- clean Si(001)-2×1, reaction Ge (adatom) + Si (top layer) → Ge (top layer) + Si (adatom) (an adatom's exchange into the top layer), 2.36 nm² cell: transition-state theory on rev-vdW-DF2//r2SCAN+rVV10 (remark: not checked against measurements; a bare dimer is flat rather than buckled in some state; a structure isn't fully relaxed; its electronic state is in doubt; the path was followed in a higher electronic state) log10(k/s⁻¹) at 400 °C 3.6, log10(k/s⁻¹) at 600 °C 5.7, log10(k/s⁻¹) at 800 °C 7.0, log10(k/s⁻¹) at 1000 °C 7.9
- hydroxylated anatase TiO$_{2}$(001) surface with a terminal OH density of 4.7 nm⁻², reaction O-H* + Ti(OiPr)4 → O-Ti(OiPr)3* + iPrOH (first ligand exchange), periodic surface cell, 1.28 nm²: transition-state theory on r2SCAN+rVV10 (remark: this method missed its lab check on barriers; a barrierless path may exist; a lower path may exist; the products lie above the transition state) log10 of the rate constant in s⁻¹ from the adsorbed state at 100 °C 11.2, log10 of the rate constant in s⁻¹ from the adsorbed state at 200 °C 11.5, log10 of the rate constant in s⁻¹ from the adsorbed state at 300 °C 11.7, log10 of the rate constant in s⁻¹ from the adsorbed state at 400 °C 11.8
- α-cristobalite SiO$_{2}$(101) surface with 4.9 single silanol groups/nm², reaction O-H* + SiHCl3 → O-SiCl3* + H2 (first ligand exchange), slab area 1.63 nm² per cell: transition-state theory on HSE06-D3(BJ)//r2SCAN+rVV10 (remark: r2SCAN+rVV10 missed its lab check on barriers) log10 of the rate constant (s⁻¹) for reaction from the adsorbed state at 300 °C -0.9, log10 of the rate constant (s⁻¹) for reaction from the adsorbed state at 400 °C 1.0
- biaxially strained (−1.5%) clean Si(001)-(2×1), reaction In (second layer) + Si (top layer) → In (top layer) + Si (second layer) (direct exchange between the top two layers; the two bonded atoms swap places directly, with no adatom or vacancy to help), periodic surface cell, 2.29 nm²: transition-state theory on HSE06-D3(BJ)//r2SCAN+rVV10 (remark: not checked against measurements; its electronic state is in doubt; the surface rearranged as it relaxed) log10(k/s⁻¹) at 400 °C 6.3, log10(k/s⁻¹) at 600 °C 7.9, log10(k/s⁻¹) at 800 °C 8.9, log10(k/s⁻¹) at 1000 °C 9.6
- bare tetragonal SrTiO3(001), TiO2-ended, etch step *OH + *OH → *O + H2O(g) (H2O forming from OH and a neighbouring OH; once the site has reacted with 2 HBr), 1.21 nm² cell: transition-state theory on ωB97M-V//r2SCAN+rVV10 (remark: not checked against measurements; the initial surface may have a lower form; the products lie above the transition state) log10(k/s⁻¹) for barrier crossing at 25 °C -4.4, log10(k/s⁻¹) for barrier crossing at 250 °C 3.0, log10(k/s⁻¹) for barrier crossing at 600 °C 6.9
- Si(111), with one H on each top Si atom, etch step (*Si)SiH2Cl + HF(g) + H2O(g) → *SiH + H2O(g) + SiH2ClF(g) (HF breaking the last Si-Si back bond, with H2O as the proton's relay), 1.15 nm² cell: transition-state theory on RPBE//r2SCAN+rVV10 (remark: r2SCAN+rVV10 missed its lab check on barriers) log10 of the rate constant in s⁻¹ for reaction from the adsorbed state at 25 °C -10.8, log10 of the rate constant in s⁻¹ for reaction from the adsorbed state at 250 °C -1.9
- β-Si$_{3}$N$_{4}$(0001) substrate with reactive-site densities of 6.0 NH$_{2}$/nm² and 6.0 NH/nm², reaction N-H* + SiH2(NHtBu)2 → N-SiH2(NHtBu)* + tBuNH2 (first ligand exchange), periodic surface cell, 1.50 nm²: transition-state theory on rev-vdW-DF2//r2SCAN+rVV10 (remark: r2SCAN+rVV10 missed its lab check on barriers) log10 of the rate constant in s⁻¹ from the adsorbed state at 100 °C -5.2, log10 of the rate constant in s⁻¹ from the adsorbed state at 200 °C -1.5, log10 of the rate constant in s⁻¹ from the adsorbed state at 300 °C 0.9, log10 of the rate constant in s⁻¹ from the adsorbed state at 400 °C 2.6
- 4H-SiC (0001) surface with the remaining sites H-covered, reaction BH2* → BH* + H* (decomposition of an adsorbed fragment; the group's H moves to a surface Si atom that is two bonds from its site) at two neighbouring top atoms (Si-BH2 and bare Si), periodic surface cell, 0.98 nm²: transition-state theory on HSE06-D3(BJ)//r2SCAN+rVV10 (remark: r2SCAN+rVV10 missed its lab check on barriers) log10(k/s⁻¹) at 1100 °C 10.5, log10(k/s⁻¹) at 1350 °C 10.8, log10(k/s⁻¹) at 1600 °C 11.1